DFT results

ZnEt2 adsorbed on bare α-Al2O3(0001), coverage 0.73 per nm², intact by r2SCAN+rVV10 (remark: at best metastable, as a reacted form is lower in r2SCAN+rVV10) → energy cost of deforming the surface to its adsorbed geometry 0.95 eV, adsorbate contribution to the deformation energy 1.39 eV, interaction energy of the strained adsorbate and surface in the distortion/interaction analysis -4.54 eV, non-local van der Waals contribution to the adsorption energy -0.48 eV
O adatom on clean Au(111), coverage 0.86 per nm² by vdW-DF2 (remark: the real surface's reconstruction is left out) → min. d(O–Au), adsorbate O to surface Au 2.19 Å
Cl at the coincidence interface of Ir(111) with two sheets of graphene, most stable interstitial site, one solute atom per 0.83 nm², matched at 13:16 surface cells, rotated by 13.9°, graphene strained by -0.5% and -0.5% by r2SCAN+rVV10 (remark: not checked against measurements; an idealized interface, with no sites tried inside the graphene) → segregation energy from substitutional solution in bulk iridium (negative when the solute is bound) -4.52 eV
MoSi2 (space group I4/mmm, #139), free-standing (001) slab, 0.39 nm thick,, 3 atomic layers, both faces Si-terminated and cut 1.29 Å above the next Mo layer, 300 K, current along [110] by RPBE on rescaled r2SCAN geometries (remark: not checked against measurements; the relaxation wasn't fully converged; functionals differ widely on its moments) → ballistic conductance normalised to width 7.46 G₀/nm, area-normalized ballistic conductance 1.47 ×10¹⁵ S/m², ballistic conductance per unit area normalised by its bulk value 12.7, bulk-normalized conductivity (CRTA, same τ as bulk) 11.9, majority-spin ballistic conductance fraction G_maj/(G_maj + G_min) 51 %
4H-SiC (space group P63mc, #186), fluorine replacing carbon, 4H polytype, charge 0, spin 1/2, on the quasi-cubic site of C, about Cs symmetry, nucleus: Si with 4 C at 1.89 to 1.90 Å, 2.65 Å from the atom with the most spin, mean of 2 alike by PBEsol on HSE06 geometries (remark: the isotropic part lacks core polarization) → isotropic part of the ²⁹Si hyperfine tensor -14.1 MHz, ²⁹Si anisotropic hyperfine parameter b (with A∥ = a + 2b) -1.82 MHz
bare W(110) versus amorphous SiO2 with 4.1 OH per nm², initial uptake of HfCl4 after the inhibitor benzenethiol (100 Pa; a full layer wherever it stays), precursor at 10 Pa by transition-state theory on rev-vdW-DF2//r2SCAN+rVV10 (no better than guessing on published processes) (remark: this method missed its lab check on sticking probabilities; first steps on ideal surfaces, not a film's selectivity; one patch of a glass that a learned potential made; the limits are for a further step that takes 1 s or no time; the slab has a lower form; this approach missed its lab check on selectivity; uptake on W(110) may be too high) → log10 uptake-rate ratio, W(110) over SiO2, at 150 °C (lower bound) -6.9, log10 uptake-rate ratio, W(110) over SiO2, at 250 °C (lower bound) -8.6, log10 uptake-rate ratio, W(110) over SiO2, at 350 °C (lower bound) -9.4, upper bound on log10 of the uptake-rate ratio, W(110) to SiO2, at 150 °C 0.1, upper bound on log10 of the uptake-rate ratio, W(110) to SiO2, at 250 °C 0.4, upper bound on log10 of the uptake-rate ratio, W(110) to SiO2, at 350 °C 1.0
gas-phase dissociative ionization e⁻ + SiF4(NMe3) → SiF4⁺ + NMe3 + 2 e⁻ by ωB97M-V//ωB97X-D3(BJ) (remark: not checked against measurements) → thermochemical threshold at 0 K 15.65 eV
amorphous In2O3 (a-In2O3), In atom (bonded to 6 O; 3.68 Å from the defect) at interstitial H (charge -1; as H on metal; nearest metals In at 1.9 Å, In at 2.0 Å, In at 2.9 Å, In at 3.1 Å and In at 3.1 Å) by LAK on r2SCAN geometries (remark: such values missed their lab check, which had only other elements; a learned potential made the glass; usually not the lowest form at this charge) → ¹¹⁵In nuclear quadrupole coupling constant (C_Q) 204 MHz